When Cs2LaReN4 (I-4) is calculated with LAK, the computed band gap is 2.28 eV.
We ran MS-PBEl on CrFeSi2 (Fm-3m) and found that its computed band gap is 0.00 eV.
When ordered Mg0.5Zn0.5PbBi2 (P4/mmm) (1 + 1 superlattice) is calculated with DFT-HSE06, the computed band gap is 0.00 eV.
We ran DFT-r2SCAN on Nb2Pd3Pt3 (Pmmm) (1 + 1 superlattice) and found that its computed band gap is 0.00 eV.